DFT-r2SCAN predicts that Pb2SiO6 (Ibam) has a net magnetization of 0.00 Bohr magnetons per atom.
DFT-r2SCAN gives Ba2Cu2HfS5 (C2/m) a net magnetization of 0.00 Bohr magnetons per atom.
HSE06+D3 gives ZrSnSe3 (Pnma) a net magnetization of 0.00 Bohr magnetons per atom.
DFT-PBEsol predicts that Ta3W2 (I4/mmm) has a net magnetization of 0.00 Bohr magnetons per atom.
r2SCAN+rVV10 gives ordered Mg0.75Zn0.25Se (I-42m) a net magnetization of 0.00 Bohr magnetons per atom.
DFT-HSE06 gives VSi2O6 (C2/c) (remark: the magnetic order is undecided) a net magnetization of 0.00 Bohr magnetons per atom.
DFT-r2SCAN predicts that Bi15Sc16TcO48 (P1) has a net magnetization of 0.05 Bohr magnetons per atom.
r2SCAN+rVV10 gives MgPdZn2 (I4/mmm) a net magnetization of 0.00 Bohr magnetons per atom.
DFT-HSE06 gives SrAs2O6 (P-31m) a net magnetization of 0.00 Bohr magnetons per atom.
DFT-r2SCAN predicts that VFe14Ge (Cmmm) has a net magnetization of 2.12 Bohr magnetons per atom.
PBE0 predicts that indium vanadate (Cmcm) has a net magnetization of 0.00 Bohr magnetons per atom.
DFT-r2SCAN gives ErSiH (Cmcm) (remark: 4f moments left out) a net magnetization of 0.00 Bohr magnetons per atom.
DFT-r2SCAN predicts that Sr2Ag2Sn (C2/c) has a net magnetization of 0.00 Bohr magnetons per atom.
DFT-r2SCAN gives BaNi5B2 (Immm) a net magnetization of 0.00 Bohr magnetons per atom.
DFT-PBEsol predicts that Ti6N5 (C2/m) has a net magnetization of 0.00 Bohr magnetons per atom.
r2SCAN+rVV10 gives CaCo2Si2 (I4/mmm) a net magnetization of 0.00 Bohr magnetons per atom.